According to LC-ωPBE-D3(BJ)/SMD//B3LYP-D4, the aqueous cleavage of the Si-C bond of Si(OSiH3)3-CH3 (a cluster model of a low-k organosilicate) by water (helped by NH3) (3 further explicit waters, etchant at 1 mol/L, associative path) (remark: this method missed its lab check; the change with temperature is unreliable) has a per-bond log10 TST rate (rate in s⁻¹) for 1 M etchant at T = 80 °C of -14.8.

At the LAK on r2SCAN geometries level, the 3C polytype of SiC (F-43m) with antimony substituting for 6.25% of the carbon at a dopant density of 3.0×10²¹ cm⁻³ (periodic charge-neutral doping, pristine r2SCAN lattice constants, SOC not included) (remark: not checked against measurements) shows a n/N_D of 1.

At the HSE06 level, OsO2 (space group P42/mnm) (r2SCAN structure) shows a resistivity–mean free path product for transport along a, constant-λ approximation of 18.5 ×10⁻¹⁶ Ω m², a ρλ along the c axis at constant λ of 25.3 ×10⁻¹⁶ Ω m² and a resistivity-mean free path product ρλ in the constant-λ approximation (from the orientationally averaged conductivity) of 20.3 ×10⁻¹⁶ Ω m².

According to r2SCAN, a Ga atom (bonded to 4 O at 1.79 to 1.92 Å) in a-InGaZnO4 (low density, 5.53 g/cc) (defect-free, melt-quenched sample 6) (remark: such values missed their lab check; a learned potential made the glass) has a ⁷¹Ga NMR quadrupolar coupling parameter C_Q of -23.5 MHz and a quadrupolar asymmetry parameter η_Q of 0.52.

According to DD-RSH-CAM, Mg_Pb in orthorhombic PbZrO3 (lead zirconate) (space group Pbam) (Wyckoff site 4g, coordinated by 4 O atoms, average bond length 2.50 Å) (remark: the carriers may be the host's own) has an ε(0/+2) − E_v of 0.80 eV, an E_c − ε(0/+2) of 3.57 eV, an ε(-2/0) − E_v of 3.83 eV and an E_c − ε(-2/0) of 0.54 eV.

According to HSE06 (partly with r2SCAN force constants) + T-matrix and Boltzmann transport, Ag_Si in Si (silicon) (charge +1, defect conc. 1E20 cm-3, w/o free-carrier scattering) (remark: the same calculation in r2SCAN missed its lab check on dopants that give free carriers; may not be converged in the phonon mesh; rough, as its electronic state depends on the k-points; rough, as an atom is too loosely held to be harmonic; the force constants are rough) has a LTC at 300 K with the defect modelled solely by its mass difference ΔM of 85.0 W/m·K and a lattice thermal conductivity κ_L at 300 K including only the force-constant perturbation of the defect of 43.2 W/m·K.

According to HISS, the C interstitial at SiO2/4H-SiC interfaces on the two polar faces (0.9 Å into the amorphous SiO2 from interface 1, the Si face, (0001), of 4H-SiC against SiO2, bonded to 1 C + 1 O + 1 Si at charge +2, bonded to 1 C + 2 Si at charge -2) (remark: one site in one model; the defect moves or rebonds away from this site; the same calculation in HSE06 missed its lab check) has an effective correlation energy U (negative for negative-U behavior), charge state +1 of 0.82 eV, an effective correlation energy U (negative for negative-U behavior), charge state 0 of 0.77 eV and an effective correlation energy U (negative for negative-U behavior), charge state -1 of 0.87 eV.

According to scalar-relativistic LDA, an isolated pair of neutral Si and Co atoms (lowest electronic state found, head-on collision, by centre-of-mass energy) (remark: not checked against measurements) has a minimum internuclear distance at a collision energy of 1 eV of 1.472 Å, a minimum internuclear distance at a collision energy of 3 eV of 1.411 Å, a minimum internuclear distance at a collision energy of 10 eV of 1.274 Å, a minimum internuclear distance at a collision energy of 30 eV of 1.089 Å, a minimum internuclear distance at a collision energy of 100 eV of 0.870 Å and a minimum internuclear distance at a collision energy of 300 eV of 0.668 Å.

At the r2SCAN+rVV10//rev-vdW-DF2 level, cyclo[C(CO)CHCHCHCH]* → cyclo[CCHCHCHCH]* + CO* on the Rh(211) surface (remark: not checked against measurements; the slab's lower magnetic state isn't used) shows a ΔE_rxn (species adsorbed separately) of -0.81 eV.

At the ωB97M-V//ωB97X-D3(BJ) level, gaseous Ru(EtCp)Et(CO)⁺ (cation of: carbonyl(ethyl)(ethylcyclopentadienyl)ruthenium) shows a spin multiplicity of the ground state of 2.

According to r2SCAN, Pb impurity at the Σ9 (221)[1-10] symmetric tilt grain boundary in face-centered cubic Au (Γ = 1/0.77 atoms/nm²) (remark: only its sign was checked against measurements) has a Rice-Wang change in cleavage work per impurity atom (negative when embrittling), impurity left in place on cleavage of -0.71 eV and a Δ(2γ_int), solute left at its as-cleaved site of -0.15 J/m^2.

At the harmonic transition-state theory on RPBE//rev-vdW-DF2 level, the reaction CH3C(CH2)O* + O* → CH2C(CH2)O* + OH* on Ru(10-15) (remark: the barrier may be too low, as DFT didn't follow the whole path) shows a log10(k_f/s⁻¹) at 200 °C, per site at unit coverages of -2.8, a log10(k_f/s⁻¹) at 300 °C, per site at unit coverages of -0.2, a log10(k_f/s⁻¹) at 400 °C, per site at unit coverages of 1.7 and a log10(k_rev/s⁻¹) at 300 °C, per site at unit coverages of 2.6.

According to r2SCAN, F on O's site in monoclinic ZrO2 (space group P21/c) (charge +1, on the O site with 3 Zr at 2.05 to 2.16 Å) (remark: such values missed their lab check) has an initial-state O 1s BE shift vs. pristine bulk (one atom, 3.3 Å from defect center) of 0.19 eV, an initial-state O 1s BE shift vs. pristine bulk (one atom, 3.6 Å from defect center) of 0.23 eV, an initial-state O 1s BE shift vs. pristine bulk (one atom, 4.0 Å from defect center) of 0.33 eV, an initial-state O 1s BE shift vs. pristine bulk (one atom, 4.1 Å from defect center) of 0.27 eV, an initial-state O 1s ΔBE referenced to the defect-free host (1 atom, distance to defect center 4.3 Å, algebraic minimum over 2 nonequivalent sites at that distance) of 0.29 eV and an O 1s BE(defective) − BE(pristine), initial state only, single atom, higher-valued of 2 kinds of site at 4.3 Å from the defect centre of 0.37 eV.

According to CCSD(T)//ωB97X-D3(BJ), the gas-phase dissociative ionization e⁻ + IrMeF3 → IrF3 + CH3⁺ + 2 e⁻ (remark: not checked against measurements; a ground state's spin is unsure) has a thermodynamic threshold (T = 0 K) of 11.92 eV.

According to r2SCAN, a Ga atom (bonded to 5 O; 2.71 Å from the defect) at an O vacancy holding two H (charge 0; as two H on metals; the missing O was bonded to 2 In and 1 Zn; nearest metals In at 2.0 Å, Zn at 2.3 Å, In at 2.4 Å, Ga at 2.8 Å and Ga at 3.4 Å) in amorphous In-Ga-Zn oxide (In:Ga:Zn = 3:2:1) (remark: such values missed their lab check; a learned potential made the glass) has a ⁷¹Ga NMR quadrupolar coupling parameter C_Q of -24.9 MHz and a quadrupolar asymmetry parameter η_Q of 0.65.

At the scalar-relativistic r2SCAN level, the isolated neutral N–As diatomic system (lowest-lying state found, classical elastic scattering, repulsive part of the interaction, N initially at rest, vs. As lab kinetic energy) (remark: not checked against measurements) shows a nuclear stopping cross section at 635 eV of 404 eV Å², a nuclear stopping cross section at 1905 eV of 688 eV Å², a nuclear stopping cross section at 6349 eV of 1060 eV Å² and a nuclear stopping cross section at 19047 eV of 1390 eV Å².

At the HSE06 on r2SCAN+rVV10 geometries level, a free-standing (01-11) film of 6 cation layers cut from hexagonal (P-3m1) La2O3 (indexed using lattice parameters 3.9, 3.9 and 6.1 Å, applied biaxial strain of -2%, nothing adsorbed) (remark: not checked against measurements; the k-mesh can miss a band edge) shows an electron affinity from the bulk CBM, averaged over both surfaces of 0.72 eV.

According to r2SCAN on r2SCAN+rVV10 geometries, reacted HBr (split into Br (on Al) and H (on O)) on bare alpha-Al2O3 (0001) (adsorbed at a surface density of 0.73 × 10¹⁴ per cm²) (remark: other products may be lower) has a vacuum level (VL) shift due to the adsorbate, referenced to the adsorbate-free surface of 0.66 eV.

According to r2SCAN+rVV10, wurtzite GaN doped with 16.7% Lu on the cation sites ((0001) film, +2% biaxial strain, one Ga40Lu8N48 SQS) (remark: not checked against measurements) has a static dielectric constant in the c-plane, strain-clamped of 10.63 and a low-frequency dielectric constant for E ∥ c, clamped cell of 12.47.

At the ωB97M-V//ωB97X-D3(BJ) level, dissociative electron attachment to gas-phase WO2F2 yielding WO2F⁻ + F (remark: not checked against measurements) shows a thermodynamic threshold (T = 0 K) of 3.42 eV.

According to HSE06 on r2SCAN geometries, a Ga atom (neighbours O at 1.81, 1.86, 1.86 and 1.90 Å; H at 2.18 Å; nearest metal Ga at 2.93 Å; 2.18 Å from the defect) at interstitial H (charge 0; as H on metal; nearest metals Ga at 2.2 Å, In at 2.8 Å, Ga at 2.8 Å, Ga at 3.0 Å and Ga at 3.1 Å) in amorphous InGaO_x (In/Ga = 1/5) (remark: a learned potential made the glass; the structure isn't a minimum in HSE06; this method's Ga and In couplings were 30 to 70% too small in two measured radicals; the isotropic part lacks core polarization; this form is never the stable one in HSE06) has an a_iso for ⁶⁹Ga of -134 MHz, a smallest-magnitude principal value of the ⁶⁹Ga hyperfine tensor of -123 MHz, a ⁶⁹Ga hyperfine coupling A_yy (intermediate-magnitude principal value) of -137 MHz and a principal ⁶⁹Ga HFCC (largest in magnitude) of -142 MHz.

At the rev-vdW-DF2 level, a parallel-stacked SnS2 (top)/GaS (bottom) bilayer in the AbbA CaB configuration (site order bottom to top, uppercase = anion, coherently strained layers) (remark: not checked against measurements) shows an electrostatic potential offset between vacuum plateaus (top minus bottom) of -11.8 mV, a wavenumber of the rigid-layer shear mode of 17.0 1/cm and an interlayer breathing mode of rigid layers of 30.8 1/cm.

At the rev-vdW-DF2//r2SCAN+rVV10 level, the reaction O-H* + Ru(chd)(CO)3 → O-Ru(CO)3(chd·H)* (Ru(chd)(CO)3 = tricarbonyl(1,3-cyclohexadiene)ruthenium) at a full inhibitor layer of trimethoxy(propyl)silane (bound by Si(nPr)(OMe)3 + H* → SiC5H13O2* + CH4O; 2.8 per nm²) on amorphous SiO2 with 4.1 OH/nm² (A = 1.45 nm² per cell) (remark: not checked against measurements; from a constrained structure, not a true saddle; one patch of a glass that a learned potential made; the slab has a lower form) shows a TS energy relative to separated reactants of 5.56 eV, an activation energy from the adsorbed state of 6.09 eV and a transition-state destabilization by the inhibitor (positive if raised), inhibited minus uninhibited surface at their respective best sites of 5.60 eV.

According to transition-state theory on optB88-vdW//r2SCAN+rVV10 (no better than guessing on published processes), the initial uptake of RuO4 after the inhibitor CF3COOH (100 Pa; a full layer wherever it stays) on bare TiN(100) compared with a-Si3N4 terminated by 4.3 NH2 and 4.3 NH groups per nm² (P_prec = 10 Pa) (remark: r2SCAN+rVV10 missed its lab check on sticking probabilities; first steps on ideal surfaces, not a film's selectivity; one patch of a glass that a learned potential made; the slab has a lower form; this approach missed its lab check on selectivity; uptake on Si3N4 is rough; uptake on TiN(100) is rough) has a log₁₀ of the uptake-rate ratio of TiN(100) to Si3N4 at 150 °C of 14.0 and a log₁₀ of the uptake-rate ratio of TiN(100) to Si3N4 at 250 °C of 11.1.